According to HSE06 hybrid DFT, a neutral silver antisite on the copper site (site 3 of 3) in Ag2Cu3NiSn2 in Pm (32-atom cell, from the pure elements) (remark: doubtful: it includes the strain energy of another functional's geometry) has a formation enthalpy of 0.2 eV.

According to DFT (PBEsol), a neutral oxygen vacancy (next to 1 Mg and 2 Si) in a sheet of MgSnSi2O6 (30-atom cell, from the pure elements) has a formation enthalpy of 6.0 eV.

At the r²SCAN+D3(BJ) level, a neutral Ti-on-Zr antisite in ZrTiZn4 in F-43m (24-atom cell, from the pure elements) shows a formation enthalpy of 0.4 eV.

According to SevenNet-0 (machine-learned potential), a neutral fluorine vacancy (site 1 of 2) in Ba2GeTe2F2 in P-4m2 (28-atom cell, from the pure elements) has a formation enthalpy of 4.7 eV.

According to MACE-MPA-0 (machine-learned potential), a neutral Mn vacancy (next to 6 Mn) in Nb3Mn8Si in P3m1 (36-atom cell, from the pure elements) has a formation enthalpy of 1.8 eV.

According to MACE-MPA-0 (machine-learned potential), a neutral platinum vacancy (site 3 of 4) in V2Pt9Zn in P4/mmm (48-atom cell, from the pure elements) has a formation enthalpy of 1.7 eV.

According to vdW-DF2, a neutral palladium antisite on the yttrium site in Y3PtPd2Sn3 in P31m (27-atom cell, from the pure elements) (remark: doubtful: it includes the strain energy of another functional's geometry) has a formation enthalpy of 1.7 eV.

At the DFT-LDA level, a neutral bismuth antisite on the sodium site in NaBiTi2O6 in R3 (40-atom cell, from the pure elements) (remark: doubtful: it includes the strain energy of another functional's geometry) shows a formation enthalpy of 3.8 eV.

At the HSE06 hybrid DFT level, a neutral Hg-on-Te antisite (next to 2 Cd and 2 Hg) in BeCd2HgTe4 in Pmm2 (32-atom cell, from the pure elements) (remark: doubtful: it includes the strain energy of another functional's geometry) shows a formation enthalpy of 1.9 eV.

At the MACE-MPA-0 (machine-learned potential) level, a neutral aluminum vacancy in Sc2Cu3Al in P6_3/mmc (36-atom cell, from the pure elements) shows a formation enthalpy of 2.5 eV.

According to r²SCAN+D3(BJ)+SOC, a neutral indium vacancy (site 1 of 2) in Mg12PtIn3 in P4/mmm (32-atom cell, from the pure elements) (remark: doubtful: it includes the strain energy of another functional's geometry) has a formation enthalpy of 1.7 eV.

According to r2SCAN meta-GGA, a neutral palladium vacancy (site 4 of 4) in Ta2Pd9Au in P4/mmm (24-atom cell, from the pure elements) has a formation enthalpy of 2.0 eV.